Simulation summary

The point defect Bi_{Te} in hexagonal WMoS2Te2 (space group P-6m2) (substitution level 1/8) was studied in rev-vdW-DF2, where its unit-cell parameter a equals 3.313 Å, its c equals 13.46 Å, its mean distance between the dopant and its 3 nearest neighbours equals 2.874 Å and its relative change in mean atomic volume equals -0.079 %.